We ran r2SCAN, averaged at 300 K, over all directions on TlSmS2 (space group R-3m) and found that its mean hole mass is 0.38 mₑ. We ran r2SCAN meta-GGA on Ce1 K2 O3 (space group C2/m) and found that its shear modulus is 33 GPa and its Young's modulus is 84 GPa.